Computed values

Compound & Space group & Method & Result \\
\hline
Al₅PtCo₂ & I4/mmm, tetragonal & PET-OMat-S (machine-learned potential) & average volume per atom 13.4 Å³ per atom \\
C₂Cl₄N₃P & Cmcm, orthorhombic & DD-RSH-CAM & calculated direct band gap 7.340 eV \\